Ge:Sb (Fd-3m, [Sb] = 6.8×10²⁰ cm⁻³, 1.56% of Ge sites), periodic arrangement of neutral dopant atoms, undoped bulk r2SCAN cell dimensions, without spin-orbit coupling, E_CBM evaluated at L; TASK on r2SCAN geometries (remark: the same calculation in HSE06 missed its lab check; the band edge that is followed isn't the host's outermost in this method); calculated change in E_g on adding as many electrons to the undoped host in jellium -0.012 eV
an isolated pair of neutral Zr and Ag atoms, lowest electronic state found, spin-unrestricted; scalar-relativistic r2SCAN (remark: spin-contaminated, so the true ground state's may differ); number of spin-up minus spin-down electrons with the atoms 0.45 Å apart 1
atomic O adsorbed on Mo(110) precovered with 6.8 O per nm², 1.75 nm² cell; optB88-vdW//rev-vdW-DF2 (remark: the same calculation in rev-vdW-DF2 missed its lab check on clean surfaces); E_form using H2O gas and H2 gas as references -1.51 eV
gaseous Rh(C2H4)(CO), name: carbonyl(ethylene)rhodium; ωB97M-V//ωB97X-D3(BJ); negative-ion energy change on relaxing from the neutral's geometry -0.17 eV
α-cristobalite SiO2(101) with 4.9 single silanols per nm², band of the O-H stretch of OH bonded to Hf (the 2nd highest in wavenumber of 3 such; one mode per cell) at the reacting site before the step Hf-O-H* + SiCl4 → Hf-O-SiCl3* + HCl (earlier: HfCl4 binds at O-H and loses Cl as HCl, then H2O replaces the grafted group's Cl with OH, releasing HCl (three times)), 1.6 nm² cell; PBEsol (remark: such values missed their lab check in r2SCAN+rVV10); harmonic wavenumber 3752 1/cm
gaseous FeCl3, name: iron trichloride; B2GP-PLYP-D3(BJ)//ωB97X-D3(BJ) (remark: not checked against measurements; a ground state's spin is unsure); IP_ad 11.21 eV
bare TiN(100), reaction Ru(tmm)(CO)3 → Ru(tmm)(CO)2* + CO* (Ru(tmm)(CO)3 = tricarbonyl(trimethylenemethane)ruthenium) at a full inhibitor layer of butanal (bound by butanal → C4H7O* + ½ H2; 5.6 per nm²), less one molecule per cell,, 1.78 nm² cell, gas at 10 Pa; transition-state theory on optB88-vdW//r2SCAN+rVV10 (remark: not checked against measurements; the product can fall back, so it assumes a further step that takes 1 s; with estimated vibrations); log10 of net reaction events per site per second at 150 °C, disregarding competing reactions -24.1; log10 of net reaction events per site per second at 250 °C, disregarding competing reactions -20.0; log10 of net reaction events per site per second at 350 °C, disregarding competing reactions -17.4
gas-phase reaction Ti(NMe2)3(OEt) → Ti(NMe2)3(OH) + C2H4; PBE0-D3(BJ) (remark: not checked against measurements); heat of reaction at 298 K (ΔH, negative if exothermic) 79.5 kJ mol⁻¹; entropy of reaction, ΔS_rxn (T = 298 K, P = 1 bar) 166 J/(mol K)
HfZrO4 [P2_1], phosphorus interstitial defect, chemically ordered alloy; G0W0 from r2SCAN + r2SCAN relaxation energies (remark: a lower state may be missing; the guest may have taken a host atom's site; the host's gap may be too narrow; not converged with the cell's size; not checked against measurements); (-/3-) CTL above the VBM 4.10 eV
the reaction CH2C(CH)NC(CH3)NC(CH2)CH2* → CH2C(CH2)NC(CH3)NCCH2* + CH* on Ni-terminated δ-Ni2Si(100) (axes b < a < c); rev-vdW-DF2; TS bond distance of the cleaving C–C bond 2.05 Å; magnitude of the imaginary frequency at the transition state in the rigid-slab approximation 339 1/cm; net adsorbate charge at the transition state from Bader analysis -1.75 e; ZPVE correction to the forward barrier height -0.09 eV
gaseous SiEt(OMe), name: ethyl(methoxo)silicon; PBE0-D3(BJ)//ωB97X-D3(BJ) (remark: not checked against measurements); vertical ionization energy 8.01 eV; IP_ad 7.58 eV; adiabatic electron affinity (AEA) 0.30 eV; vertical photodetachment energy of the anion 0.47 eV
melt-quenched amorphous InGaZnO4 (quench rate 3 K/ps), O atom (bonded to 2 In, 1 Ga and 1 Zn; 3.13 Å from the defect) at an O vacancy (charge +2; the missing O was bonded to 2 Ga and 2 Zn; nearest metals Ga at 2.1 Å, Zn at 2.2 Å, Zn at 2.3 Å, Ga at 2.3 Å and In at 3.4 Å); HSE06 on r2SCAN geometries (remark: such values missed their lab check; a learned potential made the glass); ¹⁷O quadrupole coupling constant (C_Q) -3.16 MHz